DFT results

compound, case, functional, remark, "adsorption energy, defined as E(adsorbate/surface) − E(surface) − E(free adsorbate) [eV]", adsorption energy referenced to half a gas-phase N2 molecule [eV]
atomic N adsorbed on α-quartz SiO2(0001) with 9.7 geminal silanols per nm², coverage 0.70 per nm², RPBE-D3//r²SCAN+rVV10, "the same calculation in r2SCAN+rVV10 missed its lab check; at best metastable, as a reacted form is lower in r2SCAN+rVV10", -0.08, 4.98